Relaxed structures from a DFT study of the reaction Si3H8* → SiH3SiHSiH3* + H* on Si-terminated tetragonal WSi2(112) precovered with 4.8 CH3 per nm²

They can include metastable forms and reference structures, such as a clean host or a free molecule. Learned potentials proposed many of the starting structures, and made any amorphous part.

A slab (C6H18Si60W24), relaxed in rev-vdW-DF2 with the first 48 atoms held:
108
Lattice="12.8777 0 0 -3.2607 9.6582 0 0 0 27.5" pbc="T T F"
Si 3.079 3.092 6
Si 9.518 3.092 6
Si -0.154 6.311 6
Si 6.285 6.311 6
Si 3.051 9.531 6
Si 9.49 9.531 6
Si 5.51 2.3 6.67
Si 11.949 2.3 6.67
Si 2.276 5.519 6.67
Si 8.715 5.519 6.67
Si -0.957 8.739 6.67
Si 5.482 8.739 6.67
W 1.479 1.485 7.322
W 7.918 1.485 7.322
W 4.685 4.705 7.322
W 11.124 4.705 7.322
W 1.451 7.924 7.322
W 7.89 7.924 7.322
Si 3.887 0.671 7.973
Si 10.326 0.671 7.973
Si 0.654 3.89 7.973
Si 7.093 3.89 7.973
Si 3.86 7.109 7.973
Si 10.299 7.109 7.973
Si 3.085 3.098 8.643
Si 9.524 3.098 8.643
Si -0.148 6.317 8.643
Si 6.29 6.317 8.643
Si 3.057 9.537 8.643
Si 9.496 9.537 8.643
W 5.493 2.283 9.294
W 11.932 2.283 9.294
W 2.26 5.503 9.294
W 8.699 5.503 9.294
W -0.973 8.722 9.294
W 5.465 8.722 9.294
Si 1.462 1.468 9.946
Si 7.901 1.468 9.946
Si 4.668 4.688 9.946
Si 11.107 4.688 9.946
Si 1.435 7.907 9.946
Si 7.874 7.907 9.946
Si 3.893 0.676 10.616
Si 10.332 0.676 10.616
Si 0.66 3.896 10.616
Si 7.099 3.896 10.616
Si 3.866 7.115 10.616
Si 10.304 7.115 10.616
W 6.28 6.31 11.232
W 3.086 3.103 11.267
W 9.52 3.099 11.258
W -0.153 6.32 11.26
W 3.06 9.541 11.253
W 9.494 9.53 11.263
Si 5.499 2.313 11.899
Si 11.944 2.313 11.887
Si 2.287 5.517 11.899
Si 8.722 5.48 11.872
Si -0.96 8.738 11.886
Si 5.477 8.708 11.906
Si 4.709 4.73 12.739
Si 7.847 7.967 12.657
Si 1.446 1.464 12.83
Si 7.893 1.46 12.779
Si 11.084 4.677 12.827
Si 1.428 7.897 12.784
W 3.904 0.682 13.131
W 10.343 0.694 13.135
W 0.672 3.912 13.132
W 7.106 3.904 13.169
W 3.89 7.135 13.159
W 10.319 7.149 13.167
Si 3.012 9.493 13.847
Si 3.053 3.077 13.863
Si 9.451 3.053 13.893
Si -0.197 6.286 13.857
Si 9.435 9.521 13.874
Si 8.348 5.968 14.209
Si 5.591 2.253 14.526
Si 11.931 2.407 14.503
Si 2.219 5.662 14.53
Si 5.929 6.075 14.489
Si 5.508 8.808 14.505
Si -0.96 8.86 14.513
C 5.715 5.632 16.337
C 5.557 2.096 16.433
C 11.939 2.406 16.406
H 5.02 4.785 16.416
C 2.06 5.653 16.431
C -0.984 8.848 16.414
C 5.43 9.075 16.394
H 8.581 0.501 16.564
H 5.382 1.046 16.712
H 1.191 5.057 16.748
H 2.093 0.212 16.781
H 11.218 1.686 16.818
H 0.072 2.156 16.767
H 11.688 3.416 16.768
H 6.675 5.321 16.776
H 1.932 6.69 16.783
H -1.755 8.172 16.811
H 0.003 8.529 16.788
H 6.509 2.435 16.867
H 4.744 2.7 16.864
H 2.964 5.246 16.905
H 5.306 6.466 16.922
H 4.588 8.552 16.87
H 6.373 8.754 16.865
